First-principles data

Formula  Case  Functional  Remark  Result
H interstitial in amorphous In-Al-Zn-O (In:Al:Zn = 3:1:2)  site mean  HSE06  a learned potential made the glass; not checked against measurements; in r2SCAN it would probably ionise first at some sites; a larger cell would probably lower r2SCAN's barrier at most sites  lowest single-hop barrier from metal-bound H to hydroxyl, charge state -1 1.15 eV
Cl interstitial in amorphous In-Ga-Zn-O (In:Ga:Zn = 1:3:6)  site mean  HSE06  a learned potential made the glass; not checked against measurements; a lower hop is often missed; one hop doesn't show how mobile it is  lowest single-hop migration barrier of Cl, charge -1 1.36 eV
oxygen vacancy in amorphous mixed In–Sc oxide, metal ratio In:Sc = 5:1  site mean  DD-PBE0  a learned potential made the glass; not checked against measurements; only 4 of 12 sites gave a value; in r2SCAN it would probably ionise first at most sites; a larger cell would probably lower r2SCAN's barrier at most sites  lowest one-hop vacancy diffusion barrier, q = 0 1.81 eV
F_i defect in amorphous Ga-Zn oxide, cation ratio Ga:Zn = 1:2  mean over 8 sites with 3 Zn around the defect's anion  HSE06  a learned potential made the glass; not checked against measurements; a lower hop is often missed; one hop doesn't show how mobile it is  lowest single-hop migration barrier of F, charge -1 0.81 eV
H_O in a-InHfO (In:Hf = 5:1)  site mean  HSE06 (relaxed in HSE06)  a learned potential made the glass; not checked against measurements; in r2SCAN it would probably ionise first at some sites  lowest single-hop barrier from metal-bound H to hydroxyl, charge state +1 1.23 eV
amorphous InGaZnO4 (quenching rate = 3 K/ps) containing one interstitial N2 molecule  averaged over void-adjacent sites  DD-PBE0  a learned potential made the glass; not checked against measurements; a lower hop is often missed; one hop doesn't show how mobile it is  minimum Ea for one intersite jump of N2 (q = 0) 1.72 eV
an O vacancy in amorphous In-Sn-Zn oxide (In:Sn:Zn = 3:1:2)  mean over sites  HISS  a learned potential made the glass; not checked against measurements  lowest one-hop vacancy diffusion barrier, q = +2 0.72 eV
H_i defect in amorphous In-La oxide, cation ratio In:La = 5:1  site mean  HISS  a learned potential made the glass; not checked against measurements  lowest barrier for a single proton hop to another O in the +1 charge state 0.70 eV; minimum single-hop migration barrier of H among metal sites, q = -1 0.60 eV
F_i defect in amorphous In-Ga oxide, cation ratio In:Ga = 1:1  site mean  HSE06  a learned potential made the glass; not checked against measurements; a lower hop is often missed; one hop doesn't show how mobile it is  lowest single-hop migration barrier of F, charge -1 1.00 eV
O_i defect in amorphous Ga-Zn oxide, cation ratio Ga:Zn = 1:5  site mean  HSE06 (relaxed in HSE06)  a learned potential made the glass; not checked against measurements; it may sooner change its charge at most sites; a lower hop is often missed  lowest single-hop barrier (charge 0, the O-O bond passes to another pair of O) 1.49 eV
an O vacancy in amorphous In-Sb oxide (In:Sb = 5:1)  mean over sites  HISS  a learned potential made the glass; not checked against measurements  lowest one-hop vacancy diffusion barrier, q = +2 0.62 eV
F_i defect in amorphous In-Zn oxide, cation ratio In:Zn = 1:1  site mean  HISS  a learned potential made the glass; not checked against measurements; a lower hop is often missed; one hop doesn't show how mobile it is  lowest single-hop migration barrier of F, charge -1 1.00 eV
O_i defect in amorphous In-Ga oxide, cation ratio In:Ga = 2:1  site mean  DD-PBE0  a learned potential made the glass; not checked against measurements; it may sooner change its charge at most sites; a lower hop is often missed  lowest single-hop barrier (charge 0, the O-O bond passes to another pair of O) 1.42 eV
H_i defect in amorphous In-Y oxide, cation ratio In:Y = 5:1  mean over 5 sites with 3 In around the hydroxyl's O  HSE06  a learned potential made the glass; not checked against measurements  lowest barrier for a single proton hop to another O in the +1 charge state 0.57 eV
H_O in a-SnZnO (Sn:Zn = 1:1)  site mean  HSE06  a learned potential made the glass; not checked against measurements; only 4 of 12 sites gave a value  minimum single-hop migration barrier of H among metal sites, q = +1 1.16 eV